DFT results

S3 Se5 Ti2 W2 (P3m1) by PBE+D3(BJ) => formation energy -0.88 eV/atom
Ge2 Pt1 Zn1 (P-3m1) by r2SCAN => formation energy -0.18 eV/atom
Ni4Cu3Al7 (P3m1) by MACE-MPA-0 (machine-learned potential) => formation energy -0.02 eV/atom
Al2 Hf1 Mg1 O6 (Imm2) by SevenNet-l3i5 (machine-learned potential) => formation energy -2.99 eV/atom
Cd1 Mg4 S3 Se2 (R3m) by PBEsol => formation energy -1.17 eV/atom
Ag1 Ru3 (Pm-3m) by PBE+D3(BJ) => formation energy 0.61 eV/atom
Au1 In1 P2 (R3m) by r2SCAN (remark: doubtful: it includes the strain energy of another functional's geometry) => formation energy 0.03 eV/atom
Co1 Fe2 Ni2 (R3m) by PET-OMat-S (machine-learned potential) => formation energy 0.01 eV/atom
Ag1 Pd1 Sn8 (C222) by PET-OMat-S (machine-learned potential) => formation energy -0.11 eV/atom
Hf2 Mo1 Nb1 Si4 (Pmmm) by PET-OMAD-S (machine-learned potential) => formation energy -0.36 eV/atom
Cd2 Hg1 Te3 (P3m1) by PBE+D4 (remark: doubtful: it includes the strain energy of another functional's geometry) => formation energy -0.26 eV/atom
Fe1 Mn2 Tb1 (R-3m) by PBE => formation energy 0.10 eV/atom
Au1 Cd1 Mg1 Sn1 (F-43m) by revPBE => formation energy -0.10 eV/atom
Cd1 S5 (Pmn21) by LDA (remark: doubtful: it includes the strain energy of another functional's geometry) => formation energy -0.08 eV/atom
FeNi3B4 (Cm) by PBEsol => formation energy -0.36 eV/atom
Ag1 Al1 Cu1 Ni1 (P4mm) by MACE-MPA-0 (machine-learned potential) => formation energy -0.19 eV/atom
In7GaWSe7 (P3m1) by PET-MAD-S 1.6 (machine-learned potential) (remark: doubtful: it includes the strain energy of another functional's geometry) => formation energy -0.33 eV/atom
Cd1 Mn1 Se2 (I41/amd) by SevenNet-0 (machine-learned potential) => formation energy -0.43 eV/atom
Ge5 Si3 (Pm) by PBEsol => formation energy 0.02 eV/atom
C1 Ge3 Si2 Sn2 (R3m) by PBEsol => formation energy 0.27 eV/atom
Co1 Si1 (P63/mmc) by PBE => formation energy -0.36 eV/atom; vs experiment: Co1 Si1 (P213): formation enthalpy = -100 kJ/mol (298 K)
Al1 As6 Ga3 In2 (P3m1) by PBEsol => formation energy -0.26 eV/atom
Ca1 F4 Ge1 (P4/nmm) by r2SCAN+D3(BJ) (remark: doubtful: it includes the strain energy of another functional's geometry) => formation energy -3.16 eV/atom
Fe1 S1 (P4/nmm) by rev-vdW-DF2 => formation energy -0.62 eV/atom; vs experiment: Fe1 S1 (α, P-62c): formation enthalpy = -95.1 kJ/mol
Co1 Ni1 Ru1 Si6 (P3m1) by r2SCAN (remark: doubtful: it includes the strain energy of another functional's geometry) => formation energy -0.36 eV/atom
Ba1 O6 Pb1 Zr2 (Pmm2) by PBE (remark: doubtful: it includes the strain energy of another functional's geometry) => formation energy -2.97 eV/atom
Fe1 K1 O6 Ti2 (P4/mmm) by optB88-vdW (remark: doubtful: it includes the strain energy of another functional's geometry) => formation energy -2.38 eV/atom
Au1 O2 (Fm-3m) by PBE+D3(BJ) (remark: doubtful) => formation energy 0.49 eV/atom
C4 Si3 Sn1 (Amm2) by PET-OMat-S (machine-learned potential) => formation energy 0.10 eV/atom
In1 N8 Sc1 Y6 (C2/m) by LDA (remark: doubtful: it includes the strain energy of another functional's geometry) => formation energy -2.05 eV/atom
La2 O7 Si2 (Cmc21) by SevenNet-l3i5 (machine-learned potential) => formation energy -3.02 eV/atom
Ca2 O6 Sn1 Ti1 (Amm2) by RPBE (remark: doubtful: it includes the strain energy of another functional's geometry) => formation energy -2.45 eV/atom